Simulation summary

rVV10 predicts that Hf2SnSSe5 in #156 has a theoretical band gap of 0.4 eV.

SG4 gives Mg3Hf4Zr2 in #2 (pressure: 1 GPa) a mean atomic volume of 22 Å3/atom.

r2SCAN meta-GGA gives ordered Cd0.25Zn0.75S0.75Se0.25 in #160 an average electron effective mass of 0.17 m_0.

rVV10 gives ordered In0.25Ga0.75Te0.75Se0.25 in #156 ((0001) biaxial strain, ε = -1.5%) a softest optical mode frequency at q = 0 (negative if unstable) of 16.58 cm-1.

DFT (PBEsol) predicts that Ge2SeS2 in #9 has a hole effective mass m_h* harmonically averaged over directions of 0.702 m_0, a Voigt–Reuss–Hill shear modulus of 5.44 GPa, a VRH-averaged elastic modulus E of 13.23 GPa, a highest phonon frequency at q = 0 for the cell used in the calculation of 401.3 cm-1, an isotropic Poisson ratio (VRH) of 0.217 and a v_L (polycrystal) of 2.150 km/s.

HSE06 hybrid DFT gives NbRh2Cu in P4/mmm a bulk modulus B of 241 GPa.

PET-MAD-S 1.6 (machine-learned potential) gives ordered Ge0.5Si2.5C in #160 a softest optical mode frequency at q = 0 (negative if unstable) of 84.91 cm-1.

PET-OMat-S (machine-learned potential) predicts that LiMgGaO3 in Imm2 has a bulk modulus B of 130 GPa.

r2SCAN meta-GGA predicts that CdAg3 in P-6m2 (remark: doubtful) has a ⟨v_F⟩ of 12.17 10⁵ m/s.

r2SCAN+rVV10 predicts that La2NiPtSi2 in #7 has a density of states within about 0.4 eV of the Fermi energy of 0.664 states/eV per atom and a LaNiSi–LaPtSi mixing energy (I41md endmembers as reference) of -0.067 meV per atom.

PET-OMAD-S (machine-learned potential) predicts that ZrV5N6 in #164 has a softest optical mode frequency at q = 0 (negative if unstable) of -188.1 cm-1.

BEEF-vdW predicts that ZrRuNiMg in #216 (lattice parameters set to ZrRuNiIn values) (remark: doubtful) has a maximum local spin moment of 0.000 μB.

r2SCAN+D3(BJ)-ATM predicts that ordered Cd0.25Hg0.25Zn0.5Te in #160 has a mean atomic volume of 31 Å3/atom.

DFT (PBEsol) predicts that La6AsP3Se2 in #5 (+2.4% equibiaxial strain in (100), other strain components zero) (remark: without LO-TO splitting) has a highest optical phonon frequency at Γ of 241 cm-1.

PBEsol on HSE06 bands+SOC gives ordered In0.5Al0.5N in #166 (pressure: 2.5 GPa) a directionally averaged electron mobility at 300 K of 1020 cm²/(V s), a μ_n (⊥ c, T = 300 K) of 962.7 cm²/(V s), an electron mobility μ_e in the c direction at 300 K of 1133 cm²/(V s), a Tr(μ_h)/3 at T = 300 K of 78.06 cm²/(V s), a mobility of holes parallel to the basal plane at T = 300 K of 55.10 cm²/(V s) and a hole mobility along the c axis at 300 K of 124.0 cm²/(V s).

SG4 gives Zn2Pb2BiAsSb2 in #1 a density of states within about 0.4 eV of the Fermi energy of 0.224 states/eV per atom and a ZnPbAsSb–ZnPbBiSb mixing energy (Cc endmembers as reference) of 2.265 meV per atom.